Simulation summary

[LDA] zinc-blende AlP [F4̄3m, no. 216]: volume per atom = 20.1 Å3/atom
[HSE06] AlCsO₂ [Fd3̄m, no. 227], Sn_Al center, 1 in 8: calculated largest spacing between adjacent energy levels near the Fermi level = 3.647 eV, calculated occupied-unoccupied gap = 0.967 eV, net μ_spin per cell = 0.999 Bohr magnetons, maximum atom-resolved spin moment = 0.242 Bohr magnetons
[WC] Ni₃PtCo₃Fe [P4̄m2, no. 115]: calculated band gap E_g = 0.00 eV
[LDA] Zn₃CdO₄ [P3m1, no. 156]: lattice parameter a = 3.247 Å, unit-cell edge length c = 10.78 Å
[HSE06@PBE] ZnK₄As₂ [R3̄m, no. 166]: calculated largest spacing between adjacent energy levels near the Fermi level = 1.300 eV, calculated occupied-unoccupied gap = 1.300 eV
[rev-vdW-DF2] MoWTe₄ [Pmn2₁, no. 31], freestanding sheet, 2 layers: workfunction = 4.70 eV
[PBE] BiTlTe₂ [R3̄m, no. 166], (112̄0) surface, 9.0 Å film (remark: doubtful: it includes the strain energy of another functional's geometry): surface energy = 0.24 J m-2
[PBEsol] Lu2Co5RuB4 [Cmmm]: E_form = -0.55 eV/atom
[r²SCAN] Ag₄Br₃Cl [Pm3̄m, no. 221], V_Br[0] center, 32-atom cell, from the pure elements (remark: doubtful: it includes the strain energy of another functional's geometry): E_f = 2.34 eV
[PBE] Al₂CS [P3m1, no. 156]: average high-frequency dielectric constant = 7.113, zero-frequency electronic refractive index (directional average) = 2.667, linear birefringence (e-ray index minus o-ray index) = 0.184
[LDA] RbCsH₂ [R3̄m, no. 166], V_Cs[0] center, 28-atom cell, from the pure elements: E_f = 2.85 eV
[HSEsol] half-Heusler SnAuSc, Mn_Sc center, 1 in 8 (remark: doubtful: the moment doesn't fit the electron count, so bands are partly filled on this k-mesh): calculated occupied-unoccupied gap = 0.000 eV, net μ_spin per cell = 4.75 Bohr magnetons, maximum atom-resolved spin moment = 4.498 Bohr magnetons
[rSCAN] HfPtS2Te2, sheet (remark: doubtful): electron affinity = 4.62 eV
[PBE+D3] B1 SiC, (0 0 1) surface, 8.1 Å film (remark: doubtful: it includes the strain energy of another functional's geometry): surface energy = 1.80 J m-2 [expt.: SiC (hexagonal, P63mc): mean surface energy 3 J/m²]
[PBE] TiZrO₄ [I4̄m2, no. 119], (1 0 0) surface, 7.8 Å film: valence band maximum below the vacuum level = 6.80 eV
[PBE+U] Al₄As₃P [P4̄3m, no. 215], Sn_Al center, 1 in 16 (remark: doubtful: the moment doesn't fit the electron count, so bands are partly filled on this k-mesh): net μ_spin per cell = 0.703 Bohr magnetons, maximum atom-resolved spin moment = 0.102 Bohr magnetons
[PET-MAD-S 1.6 (machine-learned potential)] MoTiTe₄ [C2/m, no. 12] (remark: doubtful: it includes the strain energy of another functional's geometry): E_form = -0.51 eV/atom
[r²SCAN+D4] 4H-CdI₂: average electron effective mass = 0.47 m_e
[r²SCAN] Li₃Cl₂I [I4/mmm, no. 139], (1 1 0) surface, 13.7 Å film: valence band maximum below the vacuum level = 6.52 eV
[PBEsol] Mo₃W [P4/mmm, no. 123], Nb_W center, under +1.5% of biaxial strain in the (001) plane, 25% Nb: electronic density of states near the Fermi level (within about 0.4 eV) = 0.553 states/eV per atom
[vdW-DF-C09] Pt₂HfSSe₅ [Cm, no. 8] (remark: doubtful: it includes the strain energy of another functional's geometry): E_form = -0.69 eV/atom
[LDA] TiWS₂Se₂ [Cm, no. 8], freestanding sheet, 2 layers: electronic density of states near the Fermi level (within about 0.2 eV) = 0.451 states/eV per atom
[PBEsol+D3(BJ)] zinc-blende CuBr, (1 1 0) surface, 6.1 Å film: valence band maximum below the vacuum level = 5.21 eV
[PET-MAD-S 1.6 (machine-learned potential)] TiAg₄S₄ [I4̄2m, no. 121]: single-crystal elastic constant C44 = 7.15 GPa, VRH Poisson's ratio = 0.358, aggregate compressional wave velocity V_P = 3.528 km/s, polycrystalline shear wave velocity = 1.659 km/s, Debye temperature (elastic) = 198.2 K